First-principles data

Q: What does GLLB-SC give for GeS2 in I-42d (under biaxial strain of +2% in the (100) plane, other dimensions fixed) (remark: doubtful)?
A: The CBM effective mass is 0.64 m_0.

Q: What does TASK give for SiH3Cl in Cmc21?
A: The CBM effective mass is 1.28 m_0.

Task: estimate the r²SCAN result for KHBr2 in R-3m.
Answer: CBM effective mass 0.44 m_0

Task: estimate the revTPSS result for La2Sn2O7 pyrochlore (-1% [001] uniaxial strain).
Answer: CBM effective mass 0.33 m_0

Q: What does PBEsol give for Mg4N2Se in Cmcm?
A: The CBM effective mass is 0.14 m_0.

Q: What does r2SCAN+D3(BJ) give for nitronium nitrate (N2O5) in P63/mmc?
A: The CBM effective mass is 7.07 m_0.

Task: estimate the LDA result for SbH4Br in P4/nmm (remark: doubtful).
Answer: CBM effective mass 0.31 m_0

Q: What does r²SCAN give for Y2C3N6 in C2/m (+2.4% biaxial strain in the (001) plane)?
A: The CBM effective mass is 0.78 m_0.

Task: estimate the PBEsol result for B1 BeO.
Answer: CBM effective mass 0.44 m_0

Task: estimate the PBEsol result for YGa2AlN4 in I-4.
Answer: CBM effective mass 0.25 m_0

Task: estimate the PBEsol+D3(BJ) result for KHS in Pmc21.
Answer: CBM effective mass 0.50 m_0

Q: What does r²SCAN give for BaSrRhH5 in Imm2 (-1.2% [100] uniaxial strain)?
A: The CBM effective mass is 0.66 m_0.

Task: estimate the HSE06 result for CSe2 in Pa-3 (at 1.5 GPa).
Answer: CBM effective mass 1.38 m_0

Task: estimate the r²SCAN result for Be2NiPdO6 in R3.
Answer: CBM effective mass 1.92 m_0

Q: What does r2SCAN+D3(BJ) give for CH3F2NOS in P-1?
A: The CBM effective mass is 1.07 m_0.

Q: What does SCAN+rVV10 give for ScSn2TaO6 in Fm-3m?
A: The CBM effective mass is 0.26 m_0.

Q: What does r²SCAN give for YScO4 in Cm (under biaxial strain of -0.5% in the (001) plane) (remark: doubtful)?
A: The CBM effective mass is 5.13 m_0.

Task: estimate the PBEsol result for CaS2O5 in C2/c.
Answer: CBM effective mass 3.40 m_0

Task: estimate the GFN1-xTB (tight binding) result for TiSSe in I212121 (-1% [010] uniaxial strain) (remark: doubtful: it relaxed to a cell whose proportions differ from the given one's by over 8%).
Answer: CBM effective mass 2.87 m_0

Task: estimate the PBEsol result for MgCd3SeTe3 in Amm2.
Answer: CBM effective mass 0.07 m_0

Task: estimate the MS2 result for CO2 phase I.
Answer: CBM effective mass 0.71 m_0

Task: estimate the PBEsol+D3(BJ) result for C10H6Cl2N2S2 in P-1 (at 1 GPa).
Answer: CBM effective mass 0.95 m_0

Task: estimate the r²SCAN result for LiBa2CuSb2 in P-6m2.
Answer: CBM effective mass 0.36 m_0

Q: What does rVV10 give for C2H8ClNOGe in P-1 (at 4.5 GPa)?
A: The CBM effective mass is 1.24 m_0.